According to r²SCAN, orthorhombic TbLaTe₆ (Amm2) (remark: not the ground state) has a mean density of states in a window of roughly ±0.2 eV centred on EF of 0.234 states/eV per atom, a near-EF spin polarization of -12.06 % and a maximum local spin moment of 5.965 μ_B.

At the r²SCAN level, rhombohedral AuInSn (101̄1) (R3̄m) (t_film = 8.0 Å) shows a mean density of states in a window of roughly ±0.2 eV centred on EF of 0.326 states/eV per atom.

According to GGA-PBE, Bi2O2Te (I4/mmm) has a mean density of states in a window of roughly ±0.2 eV centred on EF of 0.050 states/eV per atom.

At the GGA-PBEsol level, orthorhombic LiYAlSi₂ (100) (Imm2) (t_film = 6.0 Å) shows a mean density of states in a window of roughly ±0.2 eV centred on EF of 0.543 states/eV per atom.

At the GGA-PBE level, cubic PdAl₂ (111) (Fm3̄m) (t_film = 6.9 Å) shows a mean density of states in a window of roughly ±0.2 eV centred on EF of 0.464 states/eV per atom.

At the GGA-PBEsol level, alpha-ditantalum carbide (112̄0) (P3̄m1) (t_film = 6.2 Å) shows a mean density of states in a window of roughly ±0.2 eV centred on EF of 0.965 states/eV per atom.

At the GGA-PBEsol level, hcp metallic silver (0001) (P6₃/mmc) (t_film = 9.5 Å) shows a mean density of states in a window of roughly ±0.2 eV centred on EF of 0.303 states/eV per atom.

At the GGA-PBEsol level, the (110) surface of MnFe2Si (Fm-3m) (5.8 Å film) shows a mean density of states in a window of roughly ±0.2 eV centred on EF of 1.101 states/eV per atom, a near-EF spin polarization of 40.76 % and a maximum local spin moment of 2.406 μ_B.